When the SiF3-SiF3 + HF reaction in water (Si–Si cleavage, cluster model of Si) (3 further explicit waters, etchant at 1 mol/L, associative path) is calculated with r2SCAN-D4/SMD//B3LYP-D4 (remark: this method missed its lab check; no saddle was found, so a constrained structure stands in for it), the ΔG_TS2 (Si-Si breaking, T = 25 °C, relative to the free reactants) is 42.7 kJ mol⁻¹.

When the aqueous cleavage of the Si-Br bond of Si(SiH3)3-Br (a cluster model of silicon after a halogen's etch) by F⁻ (3 further explicit waters, etchant at 1 mol/L, associative path) is calculated with LC-ωPBE-D3(BJ)/SMD//B3LYP-D4 (remark: this method missed its lab check; no saddle was found, so a constrained structure stands in for it), the ΔG of TS2 vs. separated reactants (Si–Br cleavage, 25 °C) is -24.3 kJ mol⁻¹.

When the aqueous oxidation of the Si-H bond of SiH(OH)2-H by peracetic acid (3 further explicit waters, etchant at 1 mol/L, multistep oxidation) is calculated with PBE0-D3(BJ)/SMD//B3LYP-D4 (remark: this method missed its lab check; in ωB97M-V/SMD it lies below a neighboring minimum, so is no barrier from that side), the ΔG(TS2, 2 H transfers) vs. separated reactants at 25 °C is 53.9 kJ mol⁻¹.

We ran ωB97M-V/C-PCM//B3LYP-D4 on the aqueous oxidation of the Si-H bond of Si-H on the dimer of a nine-atom cage cut from Si(100) and capped with H (a cluster model of silicon) by H2O2 with NH3 (3 further explicit waters, etchant at 1 mol/L, its parts already together, multistep oxidation) (remark: this method missed its lab check; probably too high, as this functional overestimates saddles with a long O-O bond) and found that its Gibbs free energy change from the free reactants to the second transition state (H–O bond forms as the Si–H and O–O bonds break) at 25 °C is 122.8 kJ mol⁻¹.

We ran r2SCAN-D4/SMD//B3LYP-D4 on the aqueous scission of the titanium–oxygen bond in Ti(OH)3-OTi(OH)3 (a molecular model for TiO2) by HF in the presence of H3O⁺ (3 further explicit waters, etchant at 1 mol/L, its parts already together, a path on which the metal first binds the new group) (remark: this method missed its lab check; no saddle was found, so a constrained structure stands in for it; includes the metal's uptake of water; the metal may hold too few waters; forms with a further bridge, which can be much lower, were left out) and found that its ΔG of TS2 vs. separated reactants (Ti–O cleavage, 25 °C) is -12.1 kJ mol⁻¹.

When Ge–O bond cleavage in Ge(OH)3-OGe(OH)3 (a cluster model of GeO2) by HF in aqueous solution (1 further explicit water, etchant at 1 mol/L, associative path) is calculated with PBE0-D3(BJ)/SMD//B3LYP-D4 (remark: this method missed its lab check; in ωB97M-V/SMD it lies below a neighboring minimum, so is no barrier from that side), the free energy of the hydrogen-transfer transition state TS2 with respect to the isolated reactants at 25 °C is 16.5 kJ mol⁻¹.

When the reaction in water in which H2O2, acting with the F⁻ anion, oxidizes the Ge–Si bond of GeH3-SiH3 (a molecular model of SiGe) (3 further explicit waters, etchant at 1 mol/L, its parts already together, multistep oxidation) is calculated with r2SCAN-D4/SMD//B3LYP-D4 (remark: this method missed its lab check; no saddle was found, so a constrained structure stands in for it), the ΔG of TS2 vs. separated reactants (Ge–Si cleavage, 25 °C) is 65.3 kJ mol⁻¹.

When the Si–N bond-breaking reaction between HF and SiF3-NHSiH3 (silicon nitride in the cluster approximation) under aqueous conditions (no further explicit waters, etchant at 1 mol/L, associative path) is calculated with PBE0-D3(BJ)/SMD//B3LYP-D4 (remark: this method missed its lab check; no saddle was found, so a constrained structure stands in for it), the ΔG of TS2 vs. separated reactants (Si–N cleavage, 25 °C) is -11.3 kJ mol⁻¹.

When the aqueous cleavage of the Ge-O bond of Ge(OH)3-OH by water (3 further explicit waters, in pure water, associative path) is calculated with r2SCAN-D4/SMD//B3LYP-D4 (remark: this method missed its lab check; in ωB97M-V/SMD it lies below a neighboring minimum, so is no barrier from that side), the ΔG(TS2, 2 H transfers) vs. separated reactants at 25 °C is 39.3 kJ mol⁻¹, the relative free energy of TS3 (2 H transfers, 25 °C, isolated reactants = 0) is 39.9 kJ mol⁻¹ and the TS4 Gibbs energy ΔG referenced to the separate reactants at 25 °C (Ge–O bond rupture) is 28.6 kJ mol⁻¹.

We ran PBE0-D3(BJ)/SMD//B3LYP-D4 on the cleavage of the Si–O bond by aqueous H2F3⁻ in the Si(OSiH3)(OH)F-OSiH3 cluster model of SiO2 (3 further explicit waters, etchant at 1 mol/L, associative path) (remark: this method missed its lab check; in ωB97M-V/SMD it lies below a neighboring minimum, so is no barrier from that side) and found that its free energy of the hydrogen-transfer transition state TS2 with respect to the isolated reactants at 25 °C is 36.3 kJ mol⁻¹.

When the aqueous cleavage of the Al-P bond of AlCl2(H2O)-PH2 (a cluster model of AlP) by H3PO4 (3 further explicit waters, etchant at 1 mol/L, a path on which the metal first binds the new group) is calculated with r2SCAN-D4/SMD//B3LYP-D4 (remark: this method missed its lab check; the vibrations don't confirm a saddle; includes the metal's uptake of water; the metal may hold too few waters), the ΔG of TS2 vs. separated reactants (Al–O formation, 25 °C) is -42.7 kJ mol⁻¹.

We ran LC-ωPBE-D3(BJ)/SMD//B3LYP-D4 on the aqueous oxidation of the Si-Sb bond of SiH2(OH)-SbH2 (a cluster model of antimony-doped silicon) by H2O2 with F⁻ (3 further explicit waters, etchant at 1 mol/L, its parts already together, multistep oxidation) (remark: this method missed its lab check; the vibrations don't confirm a saddle) and found that its ΔG of TS2 vs. separated reactants (Si–Sb cleavage, 25 °C) is 67.6 kJ mol⁻¹.

When the aqueous cleavage of the Hf-O bond of Hf(OH)3-OHf(OH)3 (a cluster model of HfO2) by H3PO4 (4 further explicit waters, etchant at 1 mol/L, a path on which the metal first binds the new group) is calculated with r2SCAN-D4/SMD//B3LYP-D4 (remark: this method missed its lab check; in ωB97M-V/SMD it lies below a neighboring minimum, so is no barrier from that side; includes the metal's uptake of water; the metal may hold too few waters; forms with a further bridge, which can be much lower, were left out), the free energy of the hydrogen-transfer transition state TS2 with respect to the isolated reactants at 25 °C is -130.7 kJ mol⁻¹.